Task: estimate the r²SCAN ΔSCF on r²SCAN+rVV10 geometries result for a Ru atom (in C14H16Ru; bonded to 10 C, and to Ru of the surface) of reacted Ru(EtCp)2 (split into C14H16Ru (on Ru) and 2 × H (on Ru)) on clean Ru(0001) (coverage 0.99 per nm²) (remark: its lab check passed, but had no case like this; other products may be lower; less sure for a transition metal in a compound).
Answer: core-level Ru 3d5/2 binding energy (from the Fermi level, calibrated to one measured line) 280.39 eV, core-level Ru 3d5/2 binding-energy shift (relative to the substrate's own line) 0.40 eV, initial-state part of the Ru 3d5/2 shift (relative to the substrate's own line) -0.31 eV and final-state (screening) part of the Ru 3d5/2 shift (relative to the substrate's own line) 0.71 eV